With LDA, we obtain for a tetragonal Ca4Mg(110) slab in I4/m (13.6 Å film) a calculated band gap of 0.00 eV.
With DD-r2SCANH, we obtain for orthorhombic ordered Mg0.4Cd0.6Se0.4Te0.6 in F222 a calculated band gap of 2.29 eV.
Calculations on a tetragonal K3OBr(100) slab in P4/mbm (7.3 Å film) with LDA yield a calculated band gap of 1.09 eV.
With HSE06, we obtain for a trigonal Pb2CdSe3(10-10) slab in P-3m1 (3.6 Å film) a calculated band gap of 1.21 eV.